Within r2SCAN+U, CuMnPtO6 [C2/c] is found to have a volume of 10.2 Å³ per atom.